We ran r²SCAN+SOC on the (100) surface of SrAg2SbAs in P4/nmm (11.5 Å film) (remark: doubtful: it includes the strain energy of another functional's geometry) and found that its surface energy per unit area is 0.63 J/m^2.
When a sheet of AsSeCl in P21/m (1 layer) is calculated with G0W0+BSE, the exciton binding energy (lowest direct state) is 0.753 eV and the optical gap (lowest bright exciton) is 1.990 eV.
We ran DFT-r2SCAN on the point defect Co_Ga in wurtzite GaN in P63mc, no. 186 (1 out of 18) and found that its total spin moment per cell is 4 μB and its maximum local spin moment is 2.744 μB.
We ran DFT-PBEsol on Ga2S2Te in I41md, no. 109 and found that its length of lattice vector a is 7.067 Å and its lattice parameter c is 10.10 Å.
When the point defect F_S (next to 2 Hf and 1 Sb) in a sheet of HfSbS4 (1 out of 24) is calculated with DFT-HSE06 (remark: doubtful), the work function Φ is 5.95 eV.
When Sc4AgZn in P4/mmm, no. 123 is calculated with DFT-r2SCAN, the formation enthalpy is -0.20 eV per atom.
When the (11-20) facet of KLiTlSb in R3m, no. 160 (4.7 Å thick film) is calculated with HSE12, the conduction band minimum below the vacuum level is 2.55 eV.
We ran LAK on the point defect Al_i[0] in GaAl7As4Sb4 in R3, no. 146 (32-atom cell, μi = μi(pure element)) (remark: doubtful: it includes the strain energy of another functional's geometry) and found that its E_f is 2.48 eV.
When a neutral Mo-on-Se antisite (site 3 of 4) in a sheet of WMo3Se4Te4 (72-atom cell) is calculated with r²SCAN+D3(BJ)-ATM (remark: doubtful: the cell isn't fully relaxed), the ionization energy is 4.81 eV.
When the (11-20) facet of Cd2Zn3STe4 in R3m, no. 160 (8.6 Å thick film) is calculated with HISS, the conduction band minimum below the vacuum level is 3.40 eV.
When a neutral In vacancy (site 5 of 5) in NiAg8In5 in Pm (28-atom cell) is calculated with DFT-PBEsol, the density of states N(E) averaged over approximately EF ± 0.4 eV is 0.357 states/eV per atom.
We ran DFT (LDA) on Li2NbF6 in P-31m, no. 162 (remark: doubtful: it includes the strain energy of another functional's geometry) and found that its formation enthalpy is -3.26 eV per atom.
We ran r²SCAN+SOC on the (100) facet of TaZn8 in I4/mmm, no. 139 (4.1 Å thick film) and found that its work function Φ is 4.32 eV.
We ran DFT (LDA) on Ca2MgSe3 in Immm, no. 71 and found that its electron effective mass m* is 0.19 m0.
We ran r²SCAN+rVV10 on the point defect Nb_Co[0] (next to 6 Co, 2 Nb, 2 Ni and 2 Ta) in TaNbCo5Ni in P4/mmm, no. 123 (32-atom cell, μi = μi(pure element)) (remark: doubtful: it includes the strain energy of another functional's geometry) and found that its E_f is 0.66 eV.
We ran DFT-HSE06 on the (001) facet of CrRu3 in Pmmn, no. 59 (9.2 Å thick film) and found that its work function Φ is 4.63 eV.
We ran DD-RSH-CAM on the point defect H_i[0] in Cs5Nb2S4Br9 in Immm, no. 71 (40-atom simulation cell) and found that its computed energy gap between occupied and unoccupied states is 2.582 eV, its total spin moment per cell is 1 μB and its maximum local spin moment is 0.544 μB.
We ran DFT-r2SCAN on Pb8Mg2Te5SSe4 in Amm2 and found that its volume per atom is 30.9 Å³/atom.
We ran DFT-HSE06 on the (100) facet of Mo2CoB2 in Immm, no. 71 (11.0 Å thick film) (remark: doubtful: it includes the strain energy of another functional's geometry) and found that its surface energy per unit area is 4.33 J/m^2.
When Cd substituting for Ag in AgNO3 in R-3c (1 in 6) is calculated with r²SCAN+D4 (remark: doubtful: it includes the strain energy of another functional's geometry), the substitution energy is -0.64 eV.
When the (10-10) facet of BaZrPd2Sb2 in P-3m1, no. 164 (11.8 Å thick film) is calculated with DFT-PBEsol, the density of states N(E) averaged over approximately EF ± 0.2 eV is 0.545 states/eV per atom.
We ran PET-OMat-S (machine-learned potential) on Ru6Co6Cu3Ni in Fmm2, no. 42 and found that its volume per atom is 12.3 Å³/atom.
When the (110) surface of MgHfNi2Bi2 in I-42d (4.4 Å film) is calculated with DFT-r2SCAN, the ionization energy is 3.99 eV.
When the (100) facet of Cs2GeI4 in I4/mmm, no. 139 (11.6 Å thick film) is calculated with DFT (LDA), the ionization energy is 4.82 eV.
When Au substituting for Ni in Ra2IrNiO6 in Fm-3m (1 in 4) is calculated with DFT-PBEsol (remark: doubtful: the cell's symmetry or starting geometry may have kept it from a lower structure), the substitution energy is 2.75 eV.
We ran DFT-PBEsol on a (100) film of Y4Ru3Ni (about 7 Å thick ({110} on the underlying cubic axes), with Co for the outermost Ni) and found that its net magnetization is 0.13 Bohr magnetons per atom.
We ran PBEsol+DMFT on the (11-20) surface of CrWN2 in R3m (4.3 Å film) (remark: not the ground state) and found that its largest lasting magnetic moment of any d shell in the paramagnetic regime is 4.032 μB and its largest unscreened (instantaneous) d-shell local moment is 4.164 μB.
When In substituting for Al in ZrRhAl2 in P4/mmm (1 in 16) is calculated with DFT-r2SCAN, the length of lattice vector a is 3.028 Å, the lattice parameter c is 7.108 Å, the avg. dopant–NN distance (4 neighbors) is 2.713 Å and the relative change in mean atomic volume is 1.305 %.
We ran HSE12s on the (11-20) facet of La6Co2Pd in P-31m, no. 162 (13.9 Å thick film) and found that its density of states N(E) averaged over approximately EF ± 0.2 eV is 0.870 states/eV per atom.
We ran DFT-r2SCAN on the point defect Bi_Te in RbK2TeH in P4/mmm, no. 123 (1 out of 8) and found that its substitution energy is 2.79 eV.
When the (11-20) facet of Nb4Rh in R-3m, no. 166 (9.1 Å thick film) is calculated with r²SCAN-L (remark: doubtful: it includes the strain energy of another functional's geometry), the surface energy per unit area is 2.16 J/m^2.
When a (110)-oriented film of GdPtSi (thickness ≈ 7 Å) is calculated with DFT-r2SCAN, the density of states N(E) averaged over approximately EF ± 0.2 eV is 0.580 states/eV per atom, the spin polarisation near the Fermi level is 10.39 % and the maximum local spin moment is 6.857 μB.